First-principles data

[r2SCAN on r2SCAN+rVV10 geometries] hydroxylated (-111) face of monoclinic-phase ZrO2 bearing 4.5 bridging OH groups per square nanometer, C atom (bonded to H and 3 F) of intact adsorbed CHF3, coverage 0.75 per nm²: Bader charge of C (ground state) = 1.77 e
[r2SCAN] amorphous In-Ga mixed oxide with a molar In-to-Ga ratio of 2:1, O atom (bonded to 3 In at 2.09 to 2.16 Å), defect-free, quenched sample 3 (remark: such values missed their lab check; a learned potential made the glass): quadrupole coupling C_Q of ¹⁷O = 4.65 MHz, field-gradient asymmetry η = 0.54
[HSE06 on r2SCAN geometries] GaN (P63mc) with Zr on 6.25% of the Ga sites (2.7×10²¹ cm⁻³), periodic array of neutral dopants, at the undoped r2SCAN lattice, no spin-orbit coupling (remark: not checked against measurements; dopant states pin the Fermi level, so the carrier count is an estimate): mean energy of the third-lowest majority-spin Zr d level in the conduction band (above the valence band edge) = 5.89 eV, bottom of the third-lowest majority-spin Zr d level in the conduction band (above the valence band edge) = 5.79 eV, top of the third-lowest majority-spin Zr d level in the conduction band (above the valence band edge) = 6.32 eV, filling of the third-lowest majority-spin Zr d level in the conduction band = 0.0 %, share on Zr of the third-lowest majority-spin Zr d level in the conduction band = 44 %
[r2SCAN-D4/SMD//B3LYP-D4] Ge-Sn oxidation reaction of Ge(OH)3-SnH3 (a molecular model of GeSn) with aqueous peroxyacetic acid, 3 further explicit waters, etchant at 1 mol/L, multistep oxidation (remark: this method missed its lab check): Gibbs energy of the intermediate relative to the separated reactants (adduct, 25 °C) = 31.6 kJ/mol, Gibbs energy of the second transition state relative to the separated reactants (Sn-O forms, Ge-Sn breaks, O-O breaks and 2 H transfers, 25 °C) = 49.9 kJ/mol
[PBEsol + Landauer transport] copper at the symmetric [-111] tilt boundary Σ7 (321) of fcc iridium, substituting for Ir, 1.21 solute atoms per nm² (remark: the same calculation in r2SCAN missed its lab check on pure metals' clean boundaries; may not be converged): specific resistance added to the clean boundary's = 0.064 fΩ m², specific resistance = 0.788 fΩ m², mean electron reflection probability = 61.4 %, Landauer conductance per area = 0.7792 ×10¹⁵ S/m²
[RPBE//r2SCAN+rVV10] α-cristobalite SiO2(101) with a single-silanol surface concentration of 4.9 × 10¹⁴ cm⁻², reaction Ta-O-H* + ZnEt2 → Ta-O-ZnEt* + C2H6 (next cycle's ligand exchange; following O-H* + TaCl5 → O-TaCl4* + HCl and then O-TaCl4* + H2O → O-TaCl3(OH)* + HCl and then O-TaCl3(OH)* + H2O → O-TaCl2(OH)2* + HCl and then O-TaCl2(OH)2* + H2O → O-TaCl(OH)3* + HCl and then O-TaCl(OH)3* + H2O → O-Ta(OH)4* + HCl; the grafted Ta is bonded to one O and one OH of the surface), 1.63 nm² cell (remark: r2SCAN+rVV10 missed its lab check on barriers): activation barrier (from the adsorbed state) = 0.37 eV, transition-state energy (relative to the separated reactants) = 0.91 eV, reverse barrier (largest rise from a minimum to a saddle) = 1.67 eV, overall barrier (largest rise from any state to a later one, desorption included) = 0.91 eV
[DD-PBE0 on HSE06 geometries] sinoite (Si2N2O), complex of B on the Si site and O on the N site, charge +1, spin 1/2, about C1 symmetry, nucleus: Si with 1 O at 1.60 Å and 3 N at 1.69 to 1.82 Å, 1.82 Å from the atom with the most spin (remark: the isotropic part lacks core polarization): isotropic ²⁹Si hyperfine coupling a = 25.7 MHz, axial ²⁹Si hyperfine coupling b (A∥ = a + 2b) = 0.33 MHz
[LC-ωPBE-D3(BJ)/SMD//B3LYP-D4] aqueous Si–N hydrolysis of the Si(NH2)2(OH)-NHSiH3 cluster model of SiN_x with water as the attacking species, 4 further explicit waters, in pure water, associative path (remark: this method missed its lab check; ωB97M-V's Si-N barriers are far below those from measured etch rates): Gibbs energy barrier at 25 °C (largest rise from the reactants or any minimum reached first) = 55.5 kJ/mol, log10 of the Eyring rate per bond in s⁻¹ (25 °C, in pure water) = 3.1
[r2SCAN molecular dynamics] GaP (#216), primary knock-on phosphorus atom, bonded to 4 Ga, 144-atom cell at 0 K, kicked along [-0.08 -1 -0.75], 33° from pointing at a bonded neighbour, on a line that passes 0.6 Å from the P atom 3.8 Å ahead (remark: not checked against measurements): threshold displacement energy (for any lasting damage) = 19.7 eV, threshold displacement energy (for a Frenkel pair, not necessarily of the struck atom) = 19.7 eV
[r2SCAN+rVV10] slab of Ge(100)-(2×1) with one OH and one H bonded to every dimer, OH lining one side of the row and H the other, etch step (*Ge)2(*GeH)Ge(OH) + HCl(g) → (*Ge)2(*GeH)GeCl + H2O(g) (HCl replacing OH), at the Ge that starts bonded to O at 1.80, Ge at 2.44, Ge at 2.45 and Ge at 2.52 Å, whose 1.80 Å bond breaks, 1.28 nm² cell (remark: this method missed its lab check on barriers; a higher saddle may lie on the way; a proton is already shared or passed in the adsorbed state; the saddle covers only a later part of the step): activation barrier (from the adsorbed state) = 0.16 eV
[DD-r2SCAN] 4H-SiC, complex of Mg on the Si site and Si on the C site, in its lowest form at each charge (remark: not checked against measurements): transition level above valence band (0/-1) = 1.56 eV, pressure coefficient of the transition level's height above the valence band (0/-1) = 14 meV/GPa, pressure coefficient of the transition level's depth below the conduction band (0/-1) = -11 meV/GPa
[DD-r2SCAN] rutile GeO2 (#136), Zn on the Ge site, net spin 1 μB at charge -1 and 0 μB at charge -2 (remark: such values missed their lab check): relaxation energy (charge -1, from the geometry of charge -2) = 0.73 eV, Huang Rhys factor (charge -1, from the geometry of charge -2) = 10, effective phonon energy (charge -1, along the -1/-2 configuration coordinate) = 60 meV, relaxation energy (charge -2, from the geometry of charge -1) = 0.79 eV, Huang Rhys factor (charge -2, from the geometry of charge -1) = 11, effective phonon energy (charge -2, along the -1/-2 configuration coordinate) = 65 meV
[r2SCAN on HSE06 geometries] cubic diamond (C), complex of a substitutional Mg dopant and a substitutional Si dopant, charge -1, spin 1/2, about Cs symmetry, nucleus: C with 4 C at 1.55 to 1.58 Å, 2.56 Å from the atom with the most spin, mean of 2 alike (remark: in a test radical the isotropic part was over 25% off the all-electron value): isotropic ¹³C hyperfine coupling a = 18.5 MHz, axial ¹³C hyperfine coupling b (A∥ = a + 2b) = 1.56 MHz
[RPBE//rev-vdW-DF2] reaction NiCpN* → Ni(Cp)* + N* on Al-terminated NiAl(100): activation barrier from the adsorbed reactant = 0.44 eV
[RPBE] CrSi2 (#180), C40 structure, in shear on (11-21) along [1-100], other stresses relaxed: true shear stress (at 21% shear strain) = 21.9 GPa, true shear stress (at 22.8% shear strain) = 21.8 GPa, true shear stress (at 24.5% shear strain) = 20.7 GPa
[optB88-vdW//rev-vdW-DF2] N2O adsorbed on Rh(111) with an O precoverage of 9.9 nm⁻², 1.01 nm² cell (remark: the same calculation in rev-vdW-DF2 missed its lab check on clean surfaces; the search may have missed a lower arrangement of the layer): adsorption energy (negative if bound) = -0.30 eV
[r2SCAN] amorphous oxide with a metal composition of In:Ga:Zn = 3:1:1, In atom (bonded to 6 O at 2.11 to 2.47 Å), defect-free, quenched sample 6 (remark: such values missed their lab check, which had only other elements; a learned potential made the glass; the sign means little, as η is near 1): quadrupole coupling C_Q of ¹¹⁵In = 172 MHz, field-gradient asymmetry η = 0.91
[TASK on r2SCAN geometries] arsenic-doped β-Ga2O3 (C2/m) at a doping level of 6.3×10²⁰ cm⁻³ (1.67% of the gallium sites), periodic array of neutral dopants, site beside 6 O, at the undoped r2SCAN lattice, site symmetry m, no spin-orbit coupling (remark: not checked against measurements; another form is close in energy, and other methods may prefer it): band velocity relative to the undoped band's (corrected for the array's band folding, conduction band, at the level that one electron per dopant would reach) = 0.96, spectral weight kept by the unfolded band (conduction band, at the level that one electron per dopant would reach) = 94 %, share of the band on As (conduction band, at the level that one electron per dopant would reach) = 0.8 %, share of the band on the replaced atom before doping (conduction band, at the level that one electron per dopant would reach) = 0.9 %
[r2SCAN] amorphous In-Ga mixed oxide with a molar In-to-Ga ratio of 1:5, O atom (bonded to 1 In and 2 Ga at 1.84 to 2.10 Å), defect-free, quenched sample 6 (remark: such values missed their lab check; a learned potential made the glass): quadrupole coupling C_Q of ¹⁷O = 5.14 MHz, field-gradient asymmetry η = 0.49
[r2SCAN+rVV10] Ge(001)-(2×1):H, reaction SiH3CH3(g) + H* → SiH2CH3* + H2(g) (exchange with a surface group; the two bonds swap partners) at a surface Sn atom next to Ge, 2.56 nm² cell (remark: not checked against measurements): adsorption energy before reaction (negative if bound) = -0.25 eV, reaction energy (from the separated reactants to the separated products) = -0.40 eV, reaction energy (from the separated reactants to the adsorbed products, before desorption) = -0.41 eV, desorption energy of the gaseous product = 0.01 eV
[HSE06 (relaxed in HSE06)] single F-for-O substitution in an amorphous oxide with cation composition In:Ga:Zn = 5:1:3, Fermi level at the conduction band minimum, against ½F2 and ½O2 (remark: a learned potential made the glass; not checked against measurements; some sites trap no further electrons): standard deviation over sites of the formation energy (charge +1) = 0.37 eV
[PBEsol on r2SCAN geometries] amorphous Al2O3 layer contacted on both sides by W(110), model's 3 W atoms bonded to nine W and one O in the electrode in a stack (remark: atoms' shifts narrowly missed their lab check; one small model of the interface; the stack has a lower, rebuilt form): mean initial-state W 4f binding-energy shift (relative to the mean line inside the electrode) = 0.35 eV, lowest initial-state W 4f binding-energy shift (relative to the mean line inside the electrode) = 0.15 eV, highest initial-state W 4f binding-energy shift (relative to the mean line inside the electrode) = 0.67 eV
[r2SCAN+rVV10] monoclinic HfO2, space group P21/c, doped with thulium (6.25% of cation sites) and containing 1.56% compensating oxygen vacancies, stress-free, one quasi-random Hf30Tm2O63 cell (remark: not checked against measurements): shortest edge of the pseudocubic cell = 5.109 Å, middle edge of the pseudocubic cell = 5.196 Å, longest edge of the pseudocubic cell = 5.274 Å
[HSE06 on r2SCAN geometries] amorphous In-Ga oxide (In:Ga = 3:1), O atom (bonded to 4 In; 3.91 Å from the defect) at interstitial H (charge +1; as a hydroxyl; nearest metals Ga at 2.2 Å, In at 2.6 Å, In at 3.0 Å, Ga at 3.1 Å and In at 3.2 Å) (remark: such values missed their lab check; a learned potential made the glass): quadrupole coupling C_Q of ¹⁷O = -3.19 MHz